Crystal  Space group  System  Theory  Remark  Result
trigonal Au1 Ru1  P-3m1, #164  -  DFT (r2SCAN)  -  300 K lattice-scattering resistivity in the basal plane 12.63 μΩ cm; c-axis ρ_e-ph at 300 K 35.02 μΩ cm; electron-phonon coupling strength λ 0.503; electron mean free path λ (300 K) 6.259 nm
trigonal Ba2 Ca1 Te3  P-3m1, #164  -  DFT (LDA)  without LO-TO splitting  highest phonon wavenumber at q = 0 (without LO–TO splitting) 194 cm^-1
Cd4MgS4Se  R3m  +0.8% biaxial strain in the (11-20) plane  DFT (r2SCAN)  -  average volume per atom 26 Å3/atom
monoclinic Br1 C1 I1 N2 Sr2  Cm, #8  lattice fixed to that of Ba2CN2BrI  hybrid DFT (HSE06)  -  theoretical min. direct gap 4.906 eV
Ti8In  I4/mmm  -  DFT (LDA)  -  average volume per atom 17 Å3/atom
monoclinic Be2 S2 Se3 Te1 Zn4  C2, #5  -  hybrid DFT (HSE06)  -  theoretical min. direct gap 2.776 eV
orthorhombic Be1 C4 Mg1  Cmmm, #65  -  rVV10  -  ω_max(Γ) of the simulation cell 1964 cm^-1
tetragonal Ir4 Sc3 Ti1  P4/mmm, #123  -  SOGGA  doubtful: it includes the strain energy of another functional's geometry  formation energy -0.9 eV/atom
YAu2Zn3  P6/mmm  -  SevenNet-l3i5 (machine-learned potential)  -  average volume per atom 19 Å3/atom
rhombohedral Al1 P1 S1 Zn1  R3m, #160  -  SCAN  -  directional harmonic mean hole mass ⟨1/m_h*⟩⁻¹ 0.386 mₑ
trigonal Cu2 O4 Sc1 Y1  P-3m1, #164  -  DFT (PBEsol)  -  formation energy -2.4 eV/atom
rhombohedral ordered CaS0.5Se0.5  R-3m, #166  [0001] axis strained uniaxially by +0.75%  DD-PBE0  -  theoretical min. direct gap 4.206 eV